Computed values

Q³ α-cristobalite SiO$_2$(101) surface (4.9 SiOH nm⁻²), band of the twist of CH2 bonded to C and N (mixed with the wag of CH2 bonded to two C; the higher in wavenumber of 2 such; one mode per cell) at the reacting site after the step O-H* + SiMe3(NC4H8) → O-SiMe2(NC4H8)* + CH4, cell area 1.6 nm²; PBEsol (remark: such values missed their lab check in r2SCAN+rVV10; the product may have lower forms); harmonic frequency: 1275 cm⁻¹